DFT results

According to hybrid DFT (HSE06), SrZn₂GeSi (space group No. 107) has a density of states N(E) averaged over approximately EF ± 0.2 eV of 0.145 states/eV per atom. At the DFT-PBEsol level, NaCuC₂ (space group No. 123) (+0.5% strain applied along the [100] axis) shows a strain energy per atom of 0.049 meV/atom and a uniaxial stress (tension positive) of 0.185 GPa. According to r2SCAN+D3(BJ)-ATM, FrRb₂TaO₄ (space group No. 121) has a volume per atom of 23.5 Å^3/atom. According to RPA@r2SCAN, VCr₂ (space group No. 227) has a ΔHf of 0.06 eV per atom. According to DFT-PBEsol, Hf₃Ru₂Fe (space group No. 123) has a magnetic moment per atom of 0.02 μ_B/atom. According to HSE06+D3, TeBr₃ (space group No. 8) has a calculated minimum direct band gap of 2.931 eV. At the hybrid DFT (HSE06) level, BaPdAs2 (space group Cmcm) (on the lattice of BaPdSb2) shows a density of states N(E) averaged over approximately EF ± 0.2 eV of 0.387 states/eV per atom. According to HISS, MnGaAl₂ (space group No. 139) (remark: doubtful) has a volume per atom of 16.1 Å^3/atom. At the r2SCAN+rVV10 level, AuAl₄Si (space group No. 123) shows a ΔHf of -0.17 eV per atom. According to DFT (r2SCAN), Ba₃Mg₂As₄ (space group No. 12) (remark: without LO-TO splitting) has a highest phonon wavenumber at q = 0 (without LO–TO splitting) of 275 cm⁻¹. At the hybrid DFT (HSE06) level, Ti₄Al (space group No. 87) shows a volume per atom of 16.7 Å^3/atom. According to r2SCAN+D3(BJ), BiSb₃SSeTe₄ (space group No. 8) has a volume per atom of 30.6 Å^3/atom.